Computed values

Formula	Space group	Theory	Modulus of rigidity [GPa]	Elastic modulus (E) [GPa]
ZnCN$_2$	R-3m, #166	r2SCAN	34	93
1T'-TaTe$_2$	-	r²SCAN+D4	24	59